DD-r2SCAN + one-dimensional multiphonon theory with HSE06 coupling run on 4H-SiC in P63mc, Si on C's site next to interstitial F, on the hexagonal site of C, net spin 0 μB at charge +1 and 1 μB at charge 0, in a metastable form at charge +1 (remark: one charge is never the lowest (negative U); the carrier changes its orbital on the way; one vibration describes it poorly; from an extrapolated curve; other routes probably dominate; such values missed their lab check badly, and real capture can be far faster) finished: direct NMP electron capture cross section, 300 K, charge state +1 = 1.8e-14 cm²